First-principles data

Formula	Space group	Case	Theory	Remark	Result
MgCd2S2Se	I-4m2	+0.8% biaxial strain in the (001) plane	PET-MAD-S 1.6 (machine-learned potential)	-	energy relative to the unstrained cell 0.450 meV/atom; mean in-plane stress, positive in tension 0.353 GPa
SrCaPt3Zn	R3m	-	r2SCAN	-	density 11.27 g/cm³; mean distance to the nearest neighbour 2.786 Å; mean distance from Ca to its 16 nearest neighbours 3.237 Å; mean distance from Sr to its 16 nearest neighbours 3.239 Å
TaPt	Pmma	+1% uniaxial strain along [001]	MACE-MPA-0 (machine-learned potential)	-	volume 16.5 Å³ per atom
Pt6CdAg3	Pm	+2.25% biaxial strain in the (010) plane, other dimensions held	WC	-	density of states within about 0.2 eV of the Fermi level 0.675 states/eV per atom
Y4Sn2N	I4/mmm	-	PBEsol	-	lowest optical phonon at the zone centre (negative if imaginary) 79.34 cm⁻¹; resistivity from phonons at 300 K (in the basal plane) 118.2 μΩ cm; resistivity from phonons at 300 K (along c) 95.16 μΩ cm; electron-phonon coupling constant λ 0.543; electrons' mean free path at 300 K 2.389 nm
In3NAsSb	P3m1	+0.5% uniaxial strain along [1-100]	r2SCAN	doubtful	Drude plasma energy (mean over directions) 2.005 eV
Mg2STe	P3m1	-	CAM-B3LYP	-	lowest optical phonon at the zone centre (negative if imaginary) 72.76 cm⁻¹
La3YO	Pm-3m	at 1.5 GPa	r2SCAN	-	lowest optical phonon at the zone centre (negative if imaginary) 86.79 cm⁻¹
TaNiCo3Cu	R3m	-	r2SCAN+rVV10	-	formation energy 0.00 eV per atom
Mo4CoP	I422	-	PBEsol	-	density of states within about 0.2 eV of the Fermi level 0.925 states/eV per atom; shear modulus (Hill average) 112.7 GPa; Young's modulus (Hill average) 299.1 GPa; elastic constant C11 418.9 GPa; elastic constant C12 218.9 GPa; elastic constant C13 229.8 GPa
VAg4	Fmmm	-	PBEsol	-	volume 15.9 Å³ per atom
Sc2TeSe	P-6m2	-	PBEsol	-	bulk modulus 79 GPa
Pb6SnS7	R-3m	-	PBEsol	-	formation energy -0.55 eV per atom
Hg3PbS3Te	Pmn2_1	-	HSEsol	-	theoretical smallest direct gap 1.289 eV; hole mass (harmonic mean over directions) 0.577 m_e
ScZn2SbS6	R3	-	AM05	-	hole mass (harmonic mean over directions) 0.825 m_e
Cu2CdSiSTe2Se	Cm	-	PET-OMat-S (machine-learned potential)	-	volume 24.8 Å³ per atom
NaLi2As	Fm-3m	-	PBEsol	-	bulk modulus 36 GPa
InSiP	R3m	-	PBEsol	-	volume 23.4 Å³ per atom
TaPt2S3Se3	P3m1	-0.8% uniaxial strain along [1-100]	HSE12s	-	theoretical band gap 0.00 eV
Sr5MgSeS5	Cm	-	r2SCAN	-	mean electronic relative permittivity 4.512; long-wavelength refractive index (mean over directions) 2.124
BaCaPd2O6	Amm2	-	mBEEF	-	formation energy -1.65 eV per atom
HfTi2Ru3	P4/mmm	-	PBEsol	-	lowest optical phonon at the zone centre (negative if imaginary) 91.49 cm⁻¹
Hf2Mo	P-3m1	-	HSE06	-	elastic constant C33 226.5 GPa; elastic constant C44 44.05 GPa; Poisson's ratio (Hill average) 0.359; longitudinal speed of sound in a polycrystal 3.967 km/s; transverse speed of sound in a polycrystal 1.860 km/s; elastic Debye temperature 231.0 K
HfTaZrSi6	P2	-	HSE06	-	density of states within about 0.2 eV of the Fermi level 0.215 states/eV per atom
PtSn	P213	-	HSE06	-	density of states within about 0.4 eV of the Fermi level 0.304 states/eV per atom
Ti2GaN	R-3m	-	HISS	-	volume 12.6 Å³ per atom
Ta2Ti2C3	R3m	-	r2SCAN	-	formation energy -0.79 eV per atom
MgCd3S2Se2	Pm	-	LDA	-	volume 25.5 Å³ per atom
Heusler NbRu2Al	-	+1.6% uniaxial strain along [001]	HSE06	without LO-TO splitting	highest zone-center phonon 312 cm⁻¹
FeCo2Pd	P4mm	-	PET-OMat-S (machine-learned potential)	-	elastic constant C44 95.07 GPa; Poisson's ratio (Hill average) 0.317; longitudinal speed of sound in a polycrystal 5.235 km/s; transverse speed of sound in a polycrystal 2.710 km/s; elastic Debye temperature 391.0 K
Li2MgTiSe4	P2/m	-	PET-OMAD-S+D3(BJ) (machine-learned potential)	-	lowest optical phonon at the zone centre (negative if imaginary) 64.59 cm⁻¹
CsK2As	Fm-3m	-	PBEsol	-	formation energy -0.30 eV per atom